First-principles data

[r2SCAN] GaAl3N3As [P3m1, no. 156], Va(N)^{×} (next to 1 Al and 3 Ga), 32-atom cell: average outward displacement of the defect's nearest neighbors = -0.136 Å, maximum atomic displacement in the host lattice = 0.235 Å
[r2SCAN] BaAg2GeSSe3 [P1, no. 1], Va(Ag)^{×} (site 1 of 2), 32-atom cell: average outward displacement of the defect's nearest neighbors = 0.076 Å, maximum atomic displacement in the host lattice = 0.414 Å
[PBEsol] CsRbTe3 [Cc], neutral Cs-on-Rb antisite, 30-atom cell: average outward displacement of the defect's nearest neighbors = 0.048 Å, maximum atomic displacement in the host lattice = 0.066 Å
[HSE06] MgHg2Zn2S5 [R3m, no. 160], Mg(Zn)^{×} (site 2 of 2), 30-atom cell: average outward displacement of the defect's nearest neighbors = 0.074 Å, maximum atomic displacement in the host lattice = 0.080 Å
[r2SCAN] Hf4GaC2Se [P-6m2, no. 187], Va(Hf)^{×} (site 1 of 2), 32-atom cell: average outward displacement of the defect's nearest neighbors = 0.123 Å, maximum atomic displacement in the host lattice = 0.195 Å
[r2SCAN] BaIrPtGa2 [P4/nmm, no. 129], Pt(Ir)^{×}, 30-atom cell: average outward displacement of the defect's nearest neighbors = 0.046 Å, maximum atomic displacement in the host lattice = 0.046 Å
[r2SCAN] MnGa2S3Te [P1, no. 1], Va(Ga)^{×} (site 1 of 2), 35-atom cell: average outward displacement of the defect's nearest neighbors = -0.305 Å, maximum atomic displacement in the host lattice = 0.971 Å
[r2SCAN] Pt2Cu [P-1, no. 2], Va(Cu)^{×} (next to 4 Cu and 8 Pt), 36-atom cell: average outward displacement of the defect's nearest neighbors = -0.018 Å, maximum atomic displacement in the host lattice = 0.036 Å
[r2SCAN] BaAlP2O8 [P-3m1, no. 164], Va(O)^{×} (4-fold site), 36-atom cell: average outward displacement of the defect's nearest neighbors = 0.510 Å, maximum atomic displacement in the host lattice = 0.510 Å
[r²SCAN+D3(BJ)] TiTe [P4/nmm], neutral Ti-on-Te antisite, 32-atom cell: average outward displacement of the defect's nearest neighbors = -0.013 Å, maximum atomic displacement in the host lattice = 0.157 Å
[HSE06] AlHfNbO6 [P42nm], neutral Nb vacancy, 36-atom cell: average outward displacement of the defect's nearest neighbors = 0.194 Å, maximum atomic displacement in the host lattice = 0.801 Å
[r2SCAN] Nb2WCrC2 [P4mm], neutral C vacancy (next to 1 Cr and 5 Nb), 24-atom cell: average outward displacement of the defect's nearest neighbors = 0.040 Å, maximum atomic displacement in the host lattice = 0.145 Å
[r2SCAN] CaNi2P2O8 [R-3], neutral O vacancy (3-fold site), 52-atom cell (remark: doubtful: a label or description may not fit the structure that was computed): average outward displacement of the defect's nearest neighbors = -0.405 Å
[r2SCAN] Mg2Zn5Te7 [Imm2, no. 44], Va(Zn)^{×} (site 2 of 3), 28-atom cell: average outward displacement of the defect's nearest neighbors = -0.147 Å, maximum atomic displacement in the host lattice = 0.253 Å
[r2SCAN] CrRh6Ga [P4/mmm, no. 123], Cr(Ga)^{×}, 32-atom cell: average outward displacement of the defect's nearest neighbors = -0.019 Å, maximum atomic displacement in the host lattice = 0.024 Å
[r²SCAN+rVV10] Ti2NbMoSe8 [Cm], neutral Se vacancy (site 6 of 8), 24-atom cell (remark: doubtful): average outward displacement of the defect's nearest neighbors = 0.248 Å, maximum atomic displacement in the host lattice = 0.616 Å
[r2SCAN] K4Cu2AsSb [Amm2, no. 38], Va(K)^{×} (site 2 of 2), 32-atom cell: average outward displacement of the defect's nearest neighbors = -0.059 Å, maximum atomic displacement in the host lattice = 0.499 Å
[r2SCAN] ScZr3Zn8 [P3m1, no. 156], Sc(Zr)^{×} (next to 12 Zn and 4 Zr), 36-atom cell: average outward displacement of the defect's nearest neighbors = 0.006 Å, maximum atomic displacement in the host lattice = 0.027 Å
[r²SCAN+rVV10] Ta2NbMoSe8 [Imm2, no. 44], Va(Ta)^{×}, 24-atom cell: average outward displacement of the defect's nearest neighbors = 0.045 Å, maximum atomic displacement in the host lattice = 0.107 Å
[r2SCAN] Mo3Ge4Si2 [C2/m], neutral Mo vacancy (next to 5 Ge and 5 Si), 27-atom cell: average outward displacement of the defect's nearest neighbors = -0.041 Å, maximum atomic displacement in the host lattice = 0.080 Å
[r2SCAN] Sc4In3N7 [Imm2, no. 44], In(Sc)^{×} (site 2 of 4), 28-atom cell: average outward displacement of the defect's nearest neighbors = 0.038 Å, maximum atomic displacement in the host lattice = 0.055 Å
[r2SCAN] Ge5Si9C2 [Pm, no. 6], Si(Ge)^{×} (next to 2 Ge and 2 Si), 32-atom cell: average outward displacement of the defect's nearest neighbors = -0.030 Å, maximum atomic displacement in the host lattice = 0.043 Å
[r2SCAN] Cs2BiF6 [P-3m1, no. 164], Va(Cs)^{×}, 27-atom cell: average outward displacement of the defect's nearest neighbors = 0.111 Å, maximum atomic displacement in the host lattice = 0.153 Å
[r2SCAN] Pd4Cu3In2 [C2/m], neutral Cu-on-Pd antisite (next to 6 Cu, 3 In and 3 Pd), 36-atom cell: average outward displacement of the defect's nearest neighbors = -0.033 Å, maximum atomic displacement in the host lattice = 0.078 Å
[r2SCAN] Zr2Ti2VN5 [I4mm], neutral V-on-Zr antisite (site 1 of 2), 50-atom cell: average outward displacement of the defect's nearest neighbors = -0.048 Å, maximum atomic displacement in the host lattice = 0.103 Å
[r2SCAN] Ti3TaC2 [R-3m, no. 166], Va(C)^{×} (next to 2 Ta and 4 Ti), 24-atom cell: average outward displacement of the defect's nearest neighbors = 0.007 Å, maximum atomic displacement in the host lattice = 0.058 Å
[r2SCAN] Pb6SnSSe6 [Cm], neutral Pb vacancy (site 3 of 6), 42-atom cell: average outward displacement of the defect's nearest neighbors = 0.075 Å, maximum atomic displacement in the host lattice = 0.156 Å
[r2SCAN] In6GaSn2 [C2/m, no. 12], Va(Sn)^{×}, 27-atom cell: average outward displacement of the defect's nearest neighbors = -0.169 Å, maximum atomic displacement in the host lattice = 0.474 Å
[PBEsol] Pt9NiSi5 [I-4m2], neutral Pt vacancy (site 1 of 5), 30-atom cell: average outward displacement of the defect's nearest neighbors = -0.032 Å, maximum atomic displacement in the host lattice = 0.064 Å
[r2SCAN] Hf3Ta4C7 [C2/m, no. 12], Va(C)^{×} (site 1 of 4), 42-atom cell: average outward displacement of the defect's nearest neighbors = 0.111 Å, maximum atomic displacement in the host lattice = 0.147 Å
[r2SCAN] Ba2VN3 [Cmcm, no. 63], Va(N)^{×} (5-fold site), 36-atom cell: average outward displacement of the defect's nearest neighbors = 0.238 Å, maximum atomic displacement in the host lattice = 0.256 Å
[r2SCAN] Sc2Ni3Sn2 [R3m, no. 160], Va(Ni)^{×} (11-fold site), 28-atom cell: average outward displacement of the defect's nearest neighbors = -0.012 Å, maximum atomic displacement in the host lattice = 0.131 Å